Calculated properties

Calculations on an O atom (bonded to 1 Ga and 3 Zn; 2.44 Å from the defect) at an O vacancy with one H 2.4 Å away (charge -1; as H on metal; the missing O was bonded to 3 In and 1 Ga; the metals nearest to the vacant site are Ga at 1.4 Å, In at 1.9 Å, In at 2.1 Å, In at 2.5 Å and Ga at 3.4 Å) in amorphous InGaZnO4 (a-InGaZnO4) with r2SCAN (remark: not checked against measurements; a learned potential made the glass; it may ionize in a larger cell; metals trap two of the electrons, and in HSE06 such forms are almost never as stable as charge +1; without the cell's charged background, about 0.2 eV higher per unit of positive charge; with the core hole its sign may differ) yield an initial-state chemical shift of the O 1s binding energy from its mean in the defect-free film of 0.00 eV and an O 1s binding energy shift in the initial-state approximation, relative to the same atom without the defect of -0.45 eV.

With ωB97M-V/SMD//B3LYP-D4, we obtain for the third TS of H2PO4⁻-induced Si–N bond scission in aqueous Si(NHSiH3)F2-NHSiH3 (a molecular model of silicon nitride) (3 further explicit waters, etchant at 1 mol/L, associative path; at this point: Si-N breaks) a Wiberg bond index of the Si–N bond to the leaving group of 0.12, a net atomic charge of the silicon centre from intrinsic atomic orbitals of 1.97 e and a leaving N atom charge (IAO) of -1.01 e.

With PBEsol, we obtain for Cu_6 cluster on the clean InP(110) surface (lowest-energy geometry found, no chemical reaction with the support) (remark: the same calculation in r2SCAN+rVV10 missed its lab check; may include a change of the surface itself; an atom lies within the surface; includes a change of depth between the clusters; rests on an intact structure that is metastable against reacting with the surface; the flat form isn't level) a dissociation energy into adsorbed 4-atom and 2-atom clusters of 0.47 eV and a dissociation energy into adsorbed 3-atom and 3-atom clusters of 1.11 eV.

With r2SCAN+rVV10, we obtain for the band of the C-H stretch of CH3 bonded to N (the higher in wavenumber of 2 such; 2 modes per cell) at the reacting site after the step SiMe3(NMe2) → SiMe3* + NMe2* on pristine W(110) (computational cell 1.1 nm² in area) (remark: the product may have lower forms) a mean bond length ⟨r⟩ of the stretching bonds of 1.100 Å and a Cartesian interatomic force constant along the bond of 27.9 eV/Å².

Calculations on the reaction HCOOH* → CHOH* + O* on Mo(110) precovered with 7.1 CO per nm² (1.12 nm² cell) with optB88-vdW//rev-vdW-DF2 (remark: the same calculation in rev-vdW-DF2 missed its lab check on clean surfaces' barriers; the barrier may be far too high, as the top wasn't joined to the reactant; any barrier to entering the layer is left out; no saddle, as the path falls straight to the products) yield a maximum energy along the proposed reaction path, relative to the gas-phase reactant of -1.32 eV.

Calculations on an O atom (neighbours Zn at 1.93 Å (which has 4 O), Zn at 1.98 Å (4 O), Zn at 2.05 Å (5 O), Zn at 2.15 Å (4 O); 2.5 Å from the defect) at interstitial H (charge -1; as H on metal; nearest metals Zn at 1.6 Å, Zn at 1.7 Å, Zn at 2.0 Å, Zn at 2.7 Å and Zn at 3.4 Å) in a-GaZnO (Ga:Zn = 1:2) with LAK on r2SCAN geometries (remark: such values missed their lab check; a learned potential made the glass; usually not the lowest form at this charge) yield a ¹⁷O quadrupole coupling C_Q (eQV_zz/h) of -2.94 MHz and an asymmetry parameter of the nuclear quadrupole interaction of 0.89.

Calculations on vacancy-mediated Hf diffusion in diniobium nitride (Nb2N) in P-31m (on the Nb sublattice, in a pair with one Nb vacancy) with optB86b-vdW on r2SCAN geometries (remark: not checked against measurements) yield a vacancy–solute binding energy, positive for attraction of 0.01 eV.

Calculations on the etch step (*N)3SiF + HF(g) → (*N)2SiF2 + *NH (HF breaking the Si-N back bond) on amorphous Si3N4 with 4.3 NH2 and 4.3 NH per nm² (at the Si that starts bonded to F at 1.61, N at 1.74, N at 1.74 and N at 1.75 Å, whose 1.75 Å bond breaks, 1.16 nm² cell) with HSE06-D3(BJ)//r2SCAN+rVV10 (remark: not checked against measurements; a proton is already shared or passed in the adsorbed state; one patch of a glass that a learned potential made; one site of one small amorphous model; the surface is metastable, as it has a lower form) yield a pre-reaction adsorption energy (negative = favorable) of -0.80 eV.

With r2SCAN, we obtain for interstitial H next to interstitial H in HfZrO4 in Pc (polar orthorhombic phase, Hf and Zr in alternate (001) planes, charge -2, C1 symmetry, local vibrational mode: the 2nd highest of 6) a modal KE fraction on the defect H with the larger d_min(H–Zr) of 0.97.

With optB88-vdW//rev-vdW-DF2, we obtain for the reaction N(CH3)2* → CH3NCH2* + H* on Si-terminated Mo3Si(110) precovered with 11.8 Si per nm² (1.35 nm² cell) (remark: not checked against measurements; the surface itself rearranges) a ΔE of reaction with adsorbates at infinite separation of 0.14 eV.

Calculations on an In2SeTe bilayer of GaSe-type layers in AbbA BaaB stacking, the lower layer Se-In-In-Te and the upper Te-In-In-Se from the bottom (sites labeled bottom to top, uppercase for anions and lowercase for cations) with r2SCAN+rVV10 (remark: not checked against measurements) yield a VBM relative to the vacuum level above (at 0.19 of the way from Γ to K) of -5.770 eV, a share of the VBM partial charge density in layer 1 from the bottom of 50 %, a share of the VBM partial charge density in layer 2 from the bottom of 50 %, an energy of the conduction band bottom at the zone centre with the top-side vacuum level set to zero of -4.476 eV, a contribution of layer 1 from the bottom to the conduction band minimum of 50 % and a contribution of layer 2 from the bottom to the conduction band minimum of 50 %.

With HSE06, we obtain for the complex formed by C substituting for O and Cl substituting for O in baddeleyite (zirconia) (charge -2, spin 1/2, on the O site with 4 Zr at a mean 2.21 Å and the O site with 3 Zr at a mean 2.09 Å, about C1 symmetry, nucleus: O with 4 Zr at 2.15 to 2.28 Å, 3.75 Å from the atom with the most spin) a ¹⁷O hyperfine coupling (A_xx + A_yy + A_zz)/3 of -0.69 MHz, an axial component of the ¹⁷O hyperfine tensor, (A∥ − A_iso)/2 of -2.44 MHz, a Voronoi atomic spin population ρ of 0.024 electrons and a PAW-sphere p spin population of the atom of 0.008 electrons.

With HSE06, we obtain for Ir substituting for Ti in rutile titanium dioxide (overall spin moment 0 μB when the defect charge is -1, 1 μB when it is -2) (remark: depends on the cell's size) a (-/2-) double acceptor level above the valence band of 3.06 eV and a (-/2-) double acceptor level below the conduction band of 0.36 eV.

With r2SCAN, we obtain for He bound to the Al vacancy in rhodium aluminide (RhAl) in Pm-3m (He coordinated by 8 Rh and 6 Al, vacancy formation energy included, He referenced to He gas and removed Al to elemental Al) (remark: not checked against measurements) a dissolution energy neglecting zero-point vibrations of 3.74 eV and a solution energy E_sol including zero-point energy of 3.83 eV.

Calculations on O vacancy with added H near the amorphous ZrO2/amorphous Al2O3 interface (depth in a-ZrO2 = 0.6 Å, relative to interface 1) with HSE06 (remark: one site in one model; the passivant doesn't stay bonded at the defect; its depth differs with its charge) yield a net spin magnetic moment in charge state +3 of 0.00 μB, a closest-neighbor bond length of the H atom, to O, charge state +3 of 0.967 Å and a q_IAO(H), charge state +3 of 0.36 e.

Calculations on the complex formed by P substituting for C and a H interstitial defect in 4H-silicon carbide (k-type C site, M = 0 μB (q = +2), M = 1 μB (q = +1), metastable structure at q = +1) with HSE06 (remark: one charge is never the lowest (negative U); it has rearranged away from the named sites; the pair isn't bound at some charges; from an extrapolated curve; such values missed their lab check) yield a lattice relaxation energy in charge state +1, starting from the relaxed structure of charge state +2 of 0.49 eV.

Calculations on an O atom (bonded to 2 Ga and 1 Zn; 2.62 Å from the defect) at an O vacancy with one H 3.5 Å away (charge -1; as H on metal; the missing O was bonded to 1 Ga and 3 Zn; the metals nearest to the vacant site are Zn at 1.5 Å, Ga at 1.7 Å, Zn at 2.0 Å, In at 3.3 Å and Ga at 3.5 Å) in amorphous phase of In-Ga-Zn-O with 3:2:1 cation stoichiometry with r2SCAN (remark: not checked against measurements; a learned potential made the glass; metals trap two of the electrons, and in HSE06 such forms are almost never as stable as charge +1; without the cell's charged background, about 0.2 eV higher per unit of positive charge; with the core hole its sign may differ) yield an initial-state chemical shift of the O 1s binding energy from its mean in the defect-free film of 0.18 eV and an O 1s binding energy shift in the initial-state approximation, relative to the same atom without the defect of -0.10 eV.

With HISS, we obtain for a Si dangling bond (backed by three Si, a centre of the Pb family) with added CH3 near the interface of SiO2 on Si(001) (model 3) (0.9 Å into the Si from interface 1) (remark: one site in one model; the site was built around H, so may be tight; a lower structure may be missing; its depth differs with its charge; not checked against measurements) a passivation reaction energy (negative if exothermic) exchanging atoms with graphite and H2 molecules (Fermi level at mid-gap of Si) of -1.99 eV and a reaction energy for passivation by CH4 with release of 1/2 H2 (E_F at Si mid-gap, negative = exothermic) of -0.53 eV.

Calculations on a Hf atom (bonded to 4 O at 2.00 to 2.17 Å, 1 H at 2.24 Å and 1 Ti at 2.96 Å; bonded to the added H; 2.8 Å into the orthorhombic Hf0.5Zr0.5O2 from the electrode's outer plane that the polarization points away from) at interstitial H (1.8 Å into the orthorhombic Hf0.5Zr0.5O2 from the electrode's outer plane that the polarization points away from) in a stack of orthorhombic Hf0.5Zr0.5O2 sandwiched between two TiN(111) electrodes with LAK ΔSCF on r2SCAN geometries (remark: atoms' shifts narrowly missed their lab check; one small model of the interface; the stack's own moments are left out; without the defect, a final state screened by an electron from the metal, up to 1 eV under the poorly screened one; a final state screened by an electron from the metal, up to 1 eV under the poorly screened one; the frozen core made Hf's shifts 21% too large in test molecules) yield a defect-induced shift in the Hf 4f binding energy of the same atom of -0.03 eV.

Calculations on Hf0.5Zr0.5O2 (polar orthorhombic Pca2₁) doped with Eu on 12.5% of the cation sublattice and charge-balanced by vacancies on 3.12% of O sites (zero external stress, one Hf14Zr14Eu4O62 SQS supercell, one domain, index 1 for the long axis and 3 for the polar axis, pointing along P relative to fluorite) with r2SCAN+rVV10 (remark: not checked against measurements) yield a piezoelectric stress constant e33 of -0.88 C/m2, a piezoelectric stress constant e31 of -0.19 C/m2, a piezoelectric stress constant e32 of -1.19 C/m2, a piezoelectric stress constant e15 of 0.21 C/m2 and a piezoelectric stress constant e24 of 0.73 C/m2.

With RPBE, we obtain for Co diffusion along the coincidence interface of Rh(111) with Ti-terminated TiN(111) (matched at 16:13 surface cells, rotated by 13.9°, TiN strained by -0.4% and -0.4%) (remark: the same calculation in r2SCAN missed its lab check; an idealized interface) an E_a along [-101], with any defect formation energy included of 2.94 eV, an E_a along [1-21], with any defect formation energy included of 2.94 eV, an activation energy in the easiest direction minus the bulk value of -0.27 eV and a minimum Q_gb plus segregation energy, relative to lattice diffusion of -0.31 eV.

With HSE06-D3(BJ)//r2SCAN+rVV10, we obtain for the reaction N2H4(g) + Cl* → N2H3* + HCl(g) (exchange with a surface group; the molecule's H atom bonds to the surface group's Cl atom, and the rest of the molecule stays on the surface) at a surface Ga atom on otherwise uncovered (10-10) surface of GaN (with an H-terminated N neighbour, 1.32 nm² supercell) (remark: not checked against measurements) an adsorption energy prior to reaction, negative for binding of -2.29 eV and a net reaction energy including product desorption, from separated reactants to separated products of 0.54 eV.

Calculations on a parallel bilayer of WSi2N4 sliding from AbBcBbA BcCaCcB to AbBcBbA CaAbAaC stacking (under a vertical pressure of 2 GPa, sites lettered from the bottom, anions in capitals) with HSE06-D3(BJ) on r2SCAN+rVV10 geometries (remark: not checked against measurements) yield a change in the electrostatic potential offset (upper vacuum plateau minus lower) of -376.3 mV and a 2D ferroelectric polarization (half the magnitude of the out-of-plane dipole change per area on switching) of 1.666 pC/m.

Calculations on monolayer ZrSSe on monolayer GaSe, S-Zr-Se from the bottom, in AbbA BaC stacking (stacking listed bottom to top, anions in uppercase, layers strained to a common in-plane lattice constant) with rev-vdW-DF2 (remark: not checked against measurements) yield an electrostatic potential of the top vacuum region relative to the bottom one of -118.5 mV, a frequency of the shearing vibration between rigid layers of 12.0 cm^-1 and a rigid-layer breathing mode frequency of 29.5 cm^-1.